DFT results

A substitutional Zr impurity at the Hf site next to a substitutional W impurity at the Hf site in monoclinic hafnium oxide (charge +1, spin 1/2, about C1 symmetry, nucleus: Hf with 7 O at 2.03 to 2.24 Å, 3.3 Å from the atom with the most spin) was studied in PBEsol on HSE06 geometries (remark: hardly checked against measurements for such a metal; the isotropic part lacks core polarization), where its isotropic ¹⁷⁷Hf hyperfine coupling a equals 11.0 MHz and its axial ¹⁷⁷Hf hyperfine coupling b (A∥ = a + 2b) equals 0.54 MHz.